First-principles data

RhCaGeSi2 [I4mm], V(Ge)^{0} center, 25-atom cell, from the pure elements; vdW-DF-cx (remark: doubtful: it includes the strain energy of another functional's geometry); formation energy: 2.10 eV
Al6PAs5 [P-4m2], Al(i)^{0} center, 48-atom cell, from the pure elements; GGA-PBEsol; formation energy: 3.33 eV
Sb6SeTe8, V(Sb)^{0} center (next to 1 Se and 5 Te) in a sheet, 30-atom cell, from the pure elements; GGA-PBEsol; formation energy: 1.49 eV
SnGe2Si9 [Cm], F(i)^{0} center, 36-atom cell, from the pure elements; DFT-LDA (remark: doubtful: it includes the strain energy of another functional's geometry); formation energy: -2.26 eV
Pt3ZrCa2Ge4 [P-4m2], V(Pt)^{0} center (8-fold site), 30-atom cell, from the pure elements; OFR2 (remark: doubtful: it includes the strain energy of another functional's geometry); formation energy: 2.64 eV
Sn4GaMg3Sr2 [P-4m2], V(Sn)^{0} center (site 3 of 3), 30-atom cell, from the pure elements; HSE (remark: doubtful: it includes the strain energy of another functional's geometry); formation energy: 1.39 eV
In2AuPd5 [I4/mmm], V(Pd)^{0} center (next to 4 In and 8 Pd), 32-atom cell, from the pure elements; GGA-PBEsol; formation energy: 1.45 eV
YLaBC2 [I4mm], La(Y)^{0} center, 25-atom cell, from the pure elements; SCAN+rVV10 (remark: doubtful: it includes the strain energy of another functional's geometry); formation energy: 0.06 eV
Fe2GdB2 [I4/mmm], Gd(Fe)^{0} center, 25-atom cell, from the pure elements; r²SCAN (remark: doubtful: it includes the strain energy of another functional's geometry); formation energy: 4.77 eV
BaGeOsO6 [P312], neutral Ge interstitial, 27-atom cell, from the pure elements; GGA-PBEsol; formation energy: -0.89 eV
ZnCd7S7Te [R3m], S(i)^{0} center, 48-atom cell, from the pure elements; MACE-MPA-0 (machine-learned potential) (remark: doubtful: the cell, or its vacuum, may be too small for this result); formation energy: 0.77 eV
SnNi2Zr2 [P4_2/mnm], V(Sn)^{0} center, 40-atom cell, from the pure elements; GGA-PBEsol; formation energy: 3.61 eV